Crystal & Space group & Case & Theory & Remark & Result \\
\hline
monoclinic HfO2 & - & Cr_Hf, charge +2, spin 1, about C1 symmetry, nucleus: Cr with 6 O at 1.65 to 2.18 Å, part of the defect and with the most spin & hybrid DFT (HSE06) & a lower, rearranged state exists & atomic spin population (Voronoi partitioning) 1.173 electrons; s contribution to the site's PAW-sphere spin magnetisation 0.008 electrons; p-orbital spin population in the atom's PAW sphere 0.013 electrons; atomic d spin population ρd (PAW sphere) 1.158 electrons \\
diamond cubic Si & - & Os_i, charge -1, spin 1/2, about D2d symmetry, nucleus: Os with 10 Si at 2.46 to 2.71 Å, part of the defect and with the most spin & DD-PBE0 on HSE06 geometries & - & atomic spin population (Voronoi partitioning) 0.367 electrons \\
β-Si3N4 & P63/m, No. 176 & C_N, charge 0, spin 1/2, on the N site with 3 Si at a mean 1.73 Å, about C3h symmetry, nucleus: Si with 3 N at 1.73 to 1.74 Å and 1 C at 1.81 Å, 1.81 Å from the atom with the most spin, mean of 3 alike & hybrid DFT (HSE06) & - & atomic spin population (Voronoi partitioning) 0.018 electrons; s contribution to the site's PAW-sphere spin magnetisation -0.004 electrons; p-orbital spin population in the atom's PAW sphere -0.004 electrons; atomic d spin population ρd (PAW sphere) 0.010 electrons \\
4H-SiC & P63mc & Si on C's site next to a vacancy of C, 4H polytype, charge -1, spin 1/2, on the quasi-cubic site of C and the quasi-cubic site of C, about C1 symmetry, nucleus: Si with 4 Si at 2.17 to 2.22 Å, part of the defect, 3.35 Å from the atom with the most spin & r2SCAN on HSE06 geometries & - & atomic spin population (Voronoi partitioning) 0.004 electrons \\
quartz (SiO2) & P3221, No. 154 & P_O, charge 0, spin 1/2, about C1 symmetry, nucleus: Si with 3 O at 1.61 to 1.62 Å and 1 P at 2.17 Å, 2.17 Å from the atom with the most spin, mean of 2 alike & PBEsol on HSE06 geometries & - & atomic spin population (Voronoi partitioning) 0.023 electrons \\
zincblende Si0.5Ge0.5 & F-43m, No. 216 & Si_i, an ordered alloy, charge -1, spin 1/2, about C1 symmetry, nucleus: Si with 1 Si at 2.35 Å and 3 Ge at 2.41 Å, 4.34 Å from the atom with the most spin & hybrid DFT (HSE06) & the state is in doubt; probably depends on the cell's size & atomic spin population (Voronoi partitioning) 0.036 electrons; s contribution to the site's PAW-sphere spin magnetisation 0.012 electrons; p-orbital spin population in the atom's PAW sphere 0.008 electrons; atomic d spin population ρd (PAW sphere) 0.001 electrons \\